We ran LDA on N substituting for Si (next to 1 C) in Si7C [P-43m] (1 in 28) and found that its density of states within about 0.4 eV of the Fermi energy is 0.132 states/eV per atom. We ran PBE on Vac_Zr× in HfZrC2 (hafnium zirconium carbide) [R-3m] (28 atoms per supercell, pure elements as reference) and found that its energy of formation is 9.04 eV.